Calculated properties

Task: estimate the DFT-r2SCAN result for In<sub>2</sub>GaAlS<sub>6</sub> (space group C2/c, #15).
Answer: quadrupole coupling size (Ga) 10.9 MHz, highest NQR line (Ga) 5.50 MHz, field gradient Vzz (Al) -0.68 ×10²¹ V/m², field gradient's asymmetry (Al) 0.33, quadrupole coupling size (Al) 2.42 MHz and highest NQR line (Al) 0.712 MHz

Task: estimate the r2SCAN+U+rVV10 result for Li<sub>2</sub>MnI<sub>5</sub> (space group Cm, #8).
Answer: quadrupole coupling size (Mn) 9.95 MHz and highest NQR line (Mn) 2.97 MHz

Q: What does DFT-r2SCAN give for Sc4Ni2RuGa (space group R-3m)?
A: The quadrupole coupling size (Ru) is 15.4 MHz, the highest NQR line (Ru) is 4.62 MHz, the field gradient Vzz (Ga) is -0.17 ×10²¹ V/m², the field gradient's asymmetry (Ga) is 0.00, the quadrupole coupling size (Ga) is 0.689 MHz and the highest NQR line (Ga) is 0.344 MHz.

Task: estimate the DFT-r2SCAN result for MgRuSi<sub>2</sub> (space group Cmcm, #63).
Answer: quadrupole coupling size (Ru) 107 MHz, highest NQR line (Ru) 32.1 MHz, field gradient Vzz (Si) -4.36 ×10²¹ V/m² and field gradient's asymmetry (Si) 0.06

Q: What does r2SCAN+U give for Sr2CoSbO6 (space group I4/mmm)?
A: The quadrupole coupling size (Co) is 144 MHz, the highest NQR line (Co) is 30.9 MHz, the field gradient Vzz (Sb) is 7.33 ×10²¹ V/m², the field gradient's asymmetry (Sb) is 0.00, the quadrupole coupling size (Sb) is 96.2 MHz and the highest NQR line (Sb) is 28.9 MHz.

Task: estimate the DFT-r2SCAN result for Ni<sub>2</sub>PdZn<sub>4</sub> (space group I4/mmm, #139).
Answer: quadrupole coupling size (Pd) 120 MHz, highest NQR line (Pd) 36.0 MHz, field gradient Vzz (Zn) 6.75 ×10²¹ V/m², field gradient's asymmetry (Zn) 0.05, quadrupole coupling size (Zn) 19.9 MHz and highest NQR line (Zn) 5.97 MHz

Q: What does DFT-r2SCAN give for CaIrAl<sub>2</sub> (space group Pnma, #62)?
A: The quadrupole coupling size (Al) is 16.1 MHz and the highest NQR line (Al) is 4.53 MHz.

Q: What does r2SCAN+rVV10 give for C<sub>12</sub>H<sub>2</sub>Cl<sub>2</sub>N<sub>8</sub>O<sub>14</sub> (space group P2<sub>1</sub>/c, #14)?
A: The quadrupole coupling size (Cl) is 77.4 MHz and the highest NQR line (Cl) is 39.0 MHz.

Task: estimate the DFT-r2SCAN result for TiPd8Ge2 (space group C2/m).
Answer: quadrupole coupling size (Ge) 28.1 MHz and highest NQR line (Ge) 4.59 MHz

Q: What does DFT-r2SCAN give for Hf<sub>2</sub>Au<sub>6</sub>Zn (space group C2/m, #12)?
A: The quadrupole coupling size (Zn) is 2.69 MHz and the highest NQR line (Zn) is 0.768 MHz.

Task: estimate the r2SCAN+rVV10 result for (CH<sub>6</sub>N<sub>3</sub>)(BF<sub>4</sub>) (space group R3m, #160).
Answer: quadrupole coupling size (N) 4.27 MHz and highest NQR line (N) 3.54 MHz

Q: What does DFT-r2SCAN give for Zr<sub>3</sub>RuIr<sub>2</sub>Ga<sub>3</sub> (space group P-62m, #189)?
A: The quadrupole coupling size (Ru) is 177 MHz, the highest NQR line (Ru) is 53.1 MHz, the field gradient Vzz (Ga) is 4.84 ×10²¹ V/m², the field gradient's asymmetry (Ga) is 0.34, the quadrupole coupling size (Ga) is 20.0 MHz and the highest NQR line (Ga) is 10.2 MHz.

Q: What does DFT-r2SCAN give for HfTiMoAu (space group P4mm)?
A: The quadrupole coupling size (Ti) is 9.81 MHz, the highest NQR line (Ti) is 2.10 MHz, the field gradient Vzz (Mo) is 10.5 ×10²¹ V/m², the field gradient's asymmetry (Mo) is 0.00, the quadrupole coupling size (Mo) is 5.59 MHz and the highest NQR line (Mo) is 1.68 MHz.

Q: What does r2SCAN+rVV10 give for Tl3Bi2Cl6F3 (space group P321)?
A: The quadrupole coupling size (Cl) is 16.8 MHz, the highest NQR line (Cl) is 8.55 MHz, the field gradient Vzz (F) is 6.47 ×10²¹ V/m² and the field gradient's asymmetry (F) is 0.35.

Q: What does DFT-r2SCAN give for Ba<sub>2</sub>Pt<sub>6</sub>ZnP (space group R-3m, #166)?
A: The quadrupole coupling size (Zn) is 28.1 MHz, the highest NQR line (Zn) is 8.43 MHz, the field gradient Vzz (P) is 1.54 ×10²¹ V/m² and the field gradient's asymmetry (P) is 0.00.

Q: What does DFT-r2SCAN give for TbNiGa (space group Pnma, #62)?
A: The quadrupole coupling size (Ga) is 21.5 MHz and the highest NQR line (Ga) is 10.7 MHz.

Task: estimate the DFT-r2SCAN result for MnCo<sub>2</sub>ZnC (space group P4/mmm, #123).
Answer: quadrupole coupling size (Co) 81.1 MHz, highest NQR line (Co) 17.2 MHz, field gradient Vzz (Zn) 0.48 ×10²¹ V/m², field gradient's asymmetry (Zn) 0.00, quadrupole coupling size (Zn) 1.40 MHz and highest NQR line (Zn) 0.420 MHz

Q: What does DFT-r2SCAN give for Sr<sub>2</sub>Ni<sub>2</sub>Sn<sub>2</sub>N (space group C2/m, #12)?
A: The quadrupole coupling size (N) is 0.846 MHz and the highest NQR line (N) is 0.660 MHz.

Q: What does DFT-r2SCAN give for MgPd<sub>2</sub>Ga<sub>2</sub> (space group P4/mbm, #127)?
A: The quadrupole coupling size (Pd) is 84.0 MHz, the highest NQR line (Pd) is 25.2 MHz, the field gradient Vzz (Ga) is -3.86 ×10²¹ V/m², the field gradient's asymmetry (Ga) is 0.04, the quadrupole coupling size (Ga) is 16.0 MHz and the highest NQR line (Ga) is 7.99 MHz.

Q: What does DFT-r2SCAN give for Zr2Zn2Al (space group P4/mbm)?
A: The quadrupole coupling size (Zn) is 13.9 MHz, the highest NQR line (Zn) is 3.80 MHz, the field gradient Vzz (Al) is 0.70 ×10²¹ V/m², the field gradient's asymmetry (Al) is 0.00, the quadrupole coupling size (Al) is 2.47 MHz and the highest NQR line (Al) is 0.741 MHz.

Task: estimate the r2SCAN+rVV10 result for C<sub>13</sub>H<sub>15</sub>BrNO<sub>5</sub>Re (space group P-1, #2).
Answer: quadrupole coupling size (Re) 806 MHz, highest NQR line (Re) 241 MHz, field gradient Vzz (Br) 26.4 ×10²¹ V/m², field gradient's asymmetry (Br) 0.12, quadrupole coupling size (Br) 197 MHz and highest NQR line (Br) 98.7 MHz

Task: estimate the r2SCAN+rVV10 result for C<sub>12</sub>H<sub>10</sub>Cl<sub>2</sub>N<sub>2</sub>O<sub>4</sub>Pd (space group P-1, #2).
Answer: quadrupole coupling size (Cl) 36.0 MHz and highest NQR line (Cl) 18.0 MHz

Q: What does DFT-r2SCAN give for Ca6EuO(PO4)4 (space group R-3m)?
A: The quadrupole coupling size (Eu) is 329 MHz and the highest NQR line (Eu) is 98.7 MHz.

Task: estimate the DFT-r2SCAN result for TaTcSi (space group P-62m).
Answer: quadrupole coupling size (Tc) 24.5 MHz and highest NQR line (Tc) 4.02 MHz

Q: What does DFT-r2SCAN give for Rb2NaEuF6 (space group I4/m)?
A: The quadrupole coupling size (Na) is 0.134 MHz and the highest NQR line (Na) is 0.069 MHz.

Task: estimate the r2SCAN+U result for LaUTiO<sub>6</sub> (space group P-31c, #163).
Answer: quadrupole coupling size (Ti) 6.29 MHz, highest NQR line (Ti) 1.35 MHz, field gradient Vzz (O) 1.69 ×10²¹ V/m², field gradient's asymmetry (O) 0.76, quadrupole coupling size (O) 1.04 MHz and highest NQR line (O) 0.288 MHz

Task: estimate the DFT-r2SCAN result for LaIn5Al (space group P4/mmm).
Answer: quadrupole coupling size (Al) 0.781 MHz and highest NQR line (Al) 0.234 MHz

Q: What does DFT-r2SCAN give for SrMnAl<sub>4</sub> (space group Pmma, #51)?
A: The quadrupole coupling size (Mn) is 18.2 MHz and the highest NQR line (Mn) is 4.87 MHz.

Task: estimate the r2SCAN+U result for Sm<sub>2</sub>NiMnO<sub>6</sub> (space group P2<sub>1</sub>/c, #14).
Answer: quadrupole coupling size (Mn) 6.79 MHz and highest NQR line (Mn) 1.93 MHz

Task: estimate the DFT-r2SCAN result for Mg4CuIn (space group C2/c).
Answer: quadrupole coupling size (In) 72.1 MHz and highest NQR line (In) 11.9 MHz

Q: What does DFT-r2SCAN give for Rb<sub>2</sub>BaP<sub>4</sub>O<sub>12</sub> (space group I-4, #82)?
A: The quadrupole coupling size (Ba) is 22.6 MHz, the highest NQR line (Ba) is 11.3 MHz, the field gradient Vzz (P) is -8.17 ×10²¹ V/m² and the field gradient's asymmetry (P) is 0.61.

Q: What does r2SCAN+rVV10 give for KEuGeS<sub>4</sub> (space group P2<sub>1</sub>, #4)?
A: The quadrupole coupling size (Ge) is 12.7 MHz and the highest NQR line (Ge) is 2.05 MHz.